Computed values

According to PBE, the hexagonal TiGe(0001) surface (space group P63/mmc) (12.7 Å thick film) has a work function of 4.5 eV.
According to HSE06@PBE, the InP(110) surface (10.5 Å thick film) has an ionization potential of 5.6 eV. As measured, it has an ionisation energy of 5.69 eV (zincblende, (110) face, 300 K, photoemission).